Computed values

Compound; Case; Theory; Remark; Absolute electrostatic potential energy difference between the vacuum regions on either side of the slab [eV]; ΔIP vs. bare film (bulk VBM reference, mean of both surfaces) [eV]
a free-standing (101) film of 6 cation layers cut from rutile (P42/mnm) TiO2; 2×1 cell, with 7 H2O taken up on each face per 50 Å² cell; r2SCAN+rVV10; "not checked against measurements; some molecules are loosely bound and turn easily; sensitive to the arrangement of H"; 0.12; -0.09